First-principles data

* cobalt monoaluminide (Pm3̄m, cubic), lattice parameters set to RuAl values: SevenNet-0 (machine-learned potential) arithmetic mean of the Voigt and Reuss shear moduli 34.93 GPa, E_VRH 89.45 GPa, second-order elastic constant C11 96.76 GPa, second-order elastic constant C12 53.43 GPa, second-order elastic constant C44 48.12 GPa, ν_VRH 0.280; vs measured: unstrained CoAl (B2, Pm-3m): Young's modulus 300 GPa (250 K)
* Bi1 Br1 O4 Sc2 (P4/mmm, tetragonal): MACE-MPA-0 (machine-learned potential) arithmetic mean of the Voigt and Reuss shear moduli 26.24 GPa, E_VRH 71.22 GPa, second-order elastic constant C11 151.6 GPa, second-order elastic constant C12 83.65 GPa, second-order elastic constant C13 41.24 GPa, second-order elastic constant C33 125.5 GPa
* wurtzite lithium bromide: r2SCAN arithmetic mean of the Voigt and Reuss shear moduli 7.02 GPa, E_VRH 18.92 GPa, E − E_rocksalt -0.72 meV per atom, ν_VRH 0.348, v_L (polycrystal) 3.255 km s⁻¹; vs measured: LiBr (NaCl structure, Fm-3m): shear modulus 15.02 GPa (polycrystal, 298 K, Voigt-Reuss-Hill average of single-crystal constants, from single-crystal elastic constants), Young's modulus 37.67 GPa (polycrystal, 298 K, Voigt-Reuss-Hill average of single-crystal constants, from single-crystal elastic constants), longitudinal speed of sound 3.622 km/s (polycrystal, derived from elastic constants and density, VRH average); LiBr (rock salt, Fm-3m): Poisson's ratio 0.253 (295 K, Hill average of single-crystal elastic constants, ultrasonic pulse)
* lanthanum hexaboride (Pm3̄m, cubic): SevenNet-l3i5 (machine-learned potential) arithmetic mean of the Voigt and Reuss shear moduli 84.66 GPa, E_VRH 219.0 GPa, second-order elastic constant C11 368.1 GPa, second-order elastic constant C12 80.95 GPa, second-order elastic constant C44 58.57 GPa, ν_VRH 0.293; vs measured: Young's modulus 400 GPa, C11 474 GPa (single crystal, 200 K, ultrasonic), C12 18 GPa (single crystal, 200 K, ultrasonic), C44 84 GPa (single crystal, 200 K, ultrasonic), Poisson's ratio 0.2